First-principles data

orthorhombic MoPd5(010) surface in Cmmm, 17.4 Å slab by optB86b-vdW → vacuum work function 4.83 eV
triclinic Y4Ru6SiGe9 in P1, intermediate pair configuration by HSE → theoretical width of the largest electronic gap close to EF 0.217 eV, theoretical gap between the highest occupied and lowest unoccupied levels 0.217 eV
AuCoF6, sheet by r²SCAN → ionization energy 8.72 eV
tetragonal V3W in P4/mmm, point defect Nb(W), 1 of 8 replaced by r²SCAN → lattice parameter along the a axis 4.290 Å, lattice parameter c 3.040 Å, average distance from the impurity site to the 8 nearest atoms 2.654 Å, volumetric strain based on volume per atom 0.514 %
tetragonal In6AlGaAs6P2 in I4/mmm by HSE (remark: doubtful: it includes the strain energy of another functional's geometry) → ΔHf -0.07 eV/atom
Ga2SeS, neutral Se-on-Ga antisite (next to 1 Ga, 1 S and 2 Se) in a sheet, 32-atom cell by r²SCAN (remark: doubtful) → ionization energy 5.62 eV
RuPtNi2 in P4/mmm by mBEEF (remark: doubtful) → Fermi velocity averaged over the Fermi surface 3.570 10⁵ m/s
monoclinic Ga7AlP3As5 in Cm, point defect N(P) (site 3 of 3), 1 of 6 replaced by HSE (remark: doubtful: it includes the strain energy of another functional's geometry) → ΔE_sub 1.18 eV
tetragonal LaNiGe(100) surface in P4/nmm, 10.5 Å slab by BLYP → vacuum work function 2.14 eV
tetragonal YInV2O8(100) surface in I-4m2, 7.0 Å slab by HSE → average nearest-neighbor distance ⟨dNN⟩ 1.777 Å, height difference between the highest and lowest nuclei in the film 5.976 Å, minimum interatomic distance 1.620 Å
orthorhombic Au5Sb3 in Pmm2, point defect P(Sb) (site 1 of 3), 1 of 12 replaced by r²SCAN (remark: doubtful) → ΔE_sub 0.06 eV
orthorhombic PtAu in Cmmm by GGA-PBEsol → ΔHf 0.05 eV/atom